Simulation summary

Task: estimate the r2SCAN meta-GGA result for Ba2HfMnO6 (Fm-3m) (remark: not the ground state).
Answer: largest atomic spin magnetic moment 2.636 μB

Task: estimate the GFN1-xTB (tight binding) result for Sn2Ge3 (Imma).
Answer: θ_D from elastic constants 218.5 K

Q: What does DFT (PBEsol) give for Y3Zn2Ga (P4/mmm) (remark: without LO-TO splitting)?
A: The top zone-centre optical mode is 159 cm-1.

Q: What does r2SCAN meta-GGA give for SrAg2SiS4 (I222)?
A: The atomic volume is 22.0 Å^3/atom.

Q: What does SevenNet-l3i5 (machine-learned potential) give for MgZn4HgSe4Te2 (Cm)?
A: The formation energy is -0.62 eV atom⁻¹.

Q: What does r2SCAN meta-GGA give for Co2Ni2GeSi (P4mm)?
A: The density ρ is 8.043 g/cm³, the average nearest-neighbor distance is 2.266 angstrom, the length of lattice vector a is 3.420 angstrom, the c lattice constant is 5.929 angstrom and the average distance from the Co site to its 13 nearest neighbors is 2.683 angstrom.

Q: What does r2SCAN meta-GGA give for MgCd2HgTe4 (Pm)?
A: The formation energy is -0.59 eV atom⁻¹.

Task: estimate the HISS+SOC result for NbP2 (C2/m) (+1.2% uniaxial strain along [010]).
Answer: calculated E_g 0.00 eV

Q: What does DFT-LDA give for In2SeBr4 (I4/mmm)?
A: The calculated E_g^dir is 0.822 eV.

Q: What does r2SCAN meta-GGA give for SnSi2Ge2 (Cm) (P = 1.5 GPa)?
A: The atomic volume is 23.3 Å^3/atom.

Q: What does DFT (PBEsol) give for Mg3ZnO4 (Pm-3m) (at 20 GPa)?
A: The min. optical phonon freq. at Γ (imag. as negative) is 196.7 cm-1, the mean phonon thermal conductivity κ_ph at a temperature of 300 K is 51.46 W/m·K and the mean κ_lat of the monoisotopic crystal at room temperature is 55.81 W/m·K.

Q: What does PBEsol+U give for Ba2TiMnO6 (Fm-3m) (remark: not the ground state; doubtful)?
A: The hole effective mass (harmonic mean over directions) is 1.133 m₀.